Crystal	Symmetry	System	Theory	Remark	Calculated band gap [eV]	measured
Al2TaNbO8	C222	at 3 GPa	PBE	-	2.03	-
AlIn2P2As	No. 8	uniaxial [010] strain of -2%	LDA	-	0.92	-
La2Ru3Fe3Si4	P2/m	-1.5% uniaxial strain along [010]	WC	-	0.00	-
ZnPbNCl	No. 156	under biaxial strain of +3% in the (0001) plane, other dimensions fixed	HSE06@PBE	-	1.98	-
InAl3N4	No. 215	-	PBE0	-	4.32	-
GaIn2ScN4	No. 156	under biaxial strain of +1.2% in the (0001) plane	WC	-	0.82	-
bcc columbium	-	at 12 GPa	LDA	-	0.00	Nb (Im-3m) at ambient pressure: band gap 0 eV (a metal, no gap)
CaB6	Pm-3m	+2.4% biaxial strain in the (110) plane	HSE06	doubtful: the step to a band edge, which was taken from another method's bands, may not hold here	0.53	unstrained CaB6 (Pm-3m): band gap 1.0 eV (at X point, approximate, ARPES)
ZnCa3Se4	No. 221	-	HSE06	-	0.00	-
Mo3WS7Se	No. 156	uniaxial [1-100] strain of -4.5%	HSE06@PBE	-	1.17	-
Bi2GaScO6	No. 146	uniaxial [11-20] strain of +0.8%	LDA	-	2.78	-
NbScN2O	No. 65	uniaxial [010] strain of -1%	PW91	-	1.18	-
PbCdTe2	No. 115	-	HSE06	-	1.10	-
6H-carborundum	-	under biaxial strain of +2.4% in the (11-20) plane	HSE06@PBE	-	2.70	unstrained SiC (6H, P63mc): band gap 2.86 eV (300 K)
Nb5Hf3C2N6	No. 38	under biaxial strain of +2% in the (001) plane	r²SCAN	-	0.00	-
Ni2CoRu	No. 216	lattice parameters set to MnCoNi2 values	AM05	-	0.00	-